DFT results

cubic Al2Th in Fd-3m | r2SCAN meta-GGA | density of states within about 0.4 eV of the Fermi energy: 0.745 states/eV per atom
orthorhombic TaTiO4 in Cmmm, -1% biaxial strain in the (100) plane, {110} in the parent tetragonal cell | WC (remark: doubtful) | density of states within about 0.4 eV of the Fermi energy: 0.456 states/eV per atom | spin polarization near the Fermi level: 30.42 % | highest spin moment of any atom: 0.353 Bohr magnetons
trigonal Pb3C2Ge in P3m1 | rSCAN | density of states within about 0.4 eV of the Fermi energy: 0.228 states/eV per atom
Nb2ZrHf2S10, antimony-for-sulfur substitution (site 6 of 10) in a sheet, Sb doping level: 10% | DFT (PBEsol) | density of states within about 0.4 eV of the Fermi energy: 0.336 states/eV per atom
hexagonal WNbSe2Te2 in P-6m2, bromine-for-selenium substitution, substituted fraction x = 1/8 | r2SCAN meta-GGA | density of states within about 0.4 eV of the Fermi energy: 0.567 states/eV per atom
δ-TiH2 in Fm-3m | DFT-LDA | density of states within about 0.4 eV of the Fermi energy: 0.473 states/eV per atom
orthorhombic V2ZrSi6 in C222 | DFT (PBEsol) | density of states within about 0.4 eV of the Fermi energy: 0.351 states/eV per atom
antifluorite Rh2As | DFT-LDA | density of states within about 0.4 eV of the Fermi energy: 0.375 states/eV per atom
orthorhombic ordered TaSi0.5Ge0.5 in Pmm2 | BLYP | density of states within about 0.4 eV of the Fermi energy: 0.407 states/eV per atom
cubic Ir4ScLa in F-43m, neutral vacant lanthanum site, supercell of 24 atoms | DFT (PBEsol) | density of states within about 0.4 eV of the Fermi energy: 0.805 states/eV per atom
C54 TiSi2 in Fddd, arsenic-for-silicon substitution, (001)-oriented, in-plane biaxial strain of +2.4%, 1 of 24 sites doped | r2SCAN meta-GGA | density of states within about 0.4 eV of the Fermi energy: 0.323 states/eV per atom
trigonal NbTaCN in P3m1, neutral vacant nitrogen site (next to 6 Nb), supercell of 32 atoms | DFT (PBEsol) | density of states within about 0.4 eV of the Fermi energy: 0.336 states/eV per atom
hexagonal VTl2CS in P-6m2, lead-for-thallium substitution, Pb doping level: 12.5% | DFT (PBE) | density of states within about 0.4 eV of the Fermi energy: 0.557 states/eV per atom | spin polarization near the Fermi level: 55.59 % | net magnetic moment of the simulation cell (spin only): 4.198 Bohr magnetons | highest spin moment of any atom: 0.980 Bohr magnetons
cubic AlPtMo6 in Pm-3, neutral aluminum on the platinum site, supercell of 32 atoms | AM05 | density of states within about 0.4 eV of the Fermi energy: 0.666 states/eV per atom
hexagonal PdTiGe in P-62m, tin-for-germanium substitution (next to 6 Pd and 3 Ti), substituted fraction x = 1/9 | DFT (PBEsol) | density of states within about 0.4 eV of the Fermi energy: 0.648 states/eV per atom
orthorhombic SnMg14Sb in Amm2 | DFT (PBEsol) (remark: doubtful) | density of states within about 0.4 eV of the Fermi energy: 0.383 states/eV per atom